We ran LDA on P3Pd2Pt2Sr2 (I-4m2, #119) and found that its density of electronic states g(E) within roughly 0.2 eV on either side of the Fermi level is 0.412 states/eV per atom.

When the (0001) surface of Bi8Pd3Pt (R-3, #148) (thickness t = 11.7 Å) is calculated with optB86b-vdW, the density of electronic states g(E) within roughly 0.2 eV on either side of the Fermi level is 0.468 states/eV per atom.

When the (010) surface of CoSi2Y2 (C2/m, #12) (thickness t = 4.1 Å) is calculated with r²SCAN, the density of electronic states g(E) within roughly 0.2 eV on either side of the Fermi level is 0.480 states/eV per atom, the spin polarization near EF is -34.94 % and the largest atomic spin magnetic moment is 1.314 μ_B.

We ran PBEsol on the (10-10) surface of NiPdSn (P-62m, #189) (thickness t = 18.4 Å) and found that its density of electronic states g(E) within roughly 0.2 eV on either side of the Fermi level is 0.426 states/eV per atom.

We ran HSE06 on the (10-10) surface of NbNi2TiZn2 (P-3m1, #164) (thickness t = 14.7 Å) and found that its density of electronic states g(E) within roughly 0.2 eV on either side of the Fermi level is 0.468 states/eV per atom.

When the (110) surface of Ni4Rh (I4/mmm, #139) (thickness t = 7.2 Å) is calculated with PBEsol, the density of electronic states g(E) within roughly 0.2 eV on either side of the Fermi level is 1.707 states/eV per atom, the spin polarization near EF is -59.58 % and the largest atomic spin magnetic moment is 0.855 μ_B.

We ran LDA on the (100) surface of Zr2AuGe2 (P4/mbm) (10.2 Å film) and found that its density of electronic states g(E) within roughly 0.2 eV on either side of the Fermi level is 0.696 states/eV per atom.

When the (110) surface of Mg2PdSc (F-43m, #216) (thickness t = 4.7 Å) is calculated with v2-sregTM, the density of electronic states g(E) within roughly 0.2 eV on either side of the Fermi level is 1.098 states/eV per atom.

When InLa2Zn2 (P4/mbm, #127) is calculated with r²SCAN, the density of electronic states g(E) within roughly 0.2 eV on either side of the Fermi level is 0.857 states/eV per atom.

When the (110) surface of Al2Sc3Zn (P4/mmm, #123) (thickness t = 9.3 Å) is calculated with PBEsol, the density of electronic states g(E) within roughly 0.2 eV on either side of the Fermi level is 0.712 states/eV per atom.

We ran PBEsol on AgNiPt2 (R-3m, #166) and found that its density of electronic states g(E) within roughly 0.2 eV on either side of the Fermi level is 1.173 states/eV per atom, its ⟨vF⟩ is 3.206 10⁵ m/s, its spin polarization near EF is -62.03 %, its GH is 73.08 GPa, its VRH-averaged elastic modulus E is 197.2 GPa and its C11 is 361.8 GPa.

We ran LDA on the (11-20) surface of NbCoGe (P63mc) (4.0 Å film) and found that its density of electronic states g(E) within roughly 0.2 eV on either side of the Fermi level is 0.746 states/eV per atom.

We ran BEEF-vdW on the (010) surface of Ga2SrZn (Cmcm, #63) (thickness t = 10.6 Å) (remark: doubtful) and found that its density of electronic states g(E) within roughly 0.2 eV on either side of the Fermi level is 0.392 states/eV per atom.

When a (010)-oriented film of NiPt5 (about 12 Å thick, with iridium in place of the outermost platinum) is calculated with HSE06, the density of electronic states g(E) within roughly 0.2 eV on either side of the Fermi level is 0.769 states/eV per atom.

When IOPu (P4/nmm, #129) is calculated with OFR2 (remark: doubtful), the density of electronic states g(E) within roughly 0.2 eV on either side of the Fermi level is 1.639 states/eV per atom and the spin polarization near EF is 100 %.

When the (110) surface of Co2Ir3W (C2/m, #12) (thickness t = 7.6 Å) is calculated with PBEsol, the density of electronic states g(E) within roughly 0.2 eV on either side of the Fermi level is 1.407 states/eV per atom, the spin polarization near EF is -24.88 % and the largest atomic spin magnetic moment is 1.767 μ_B.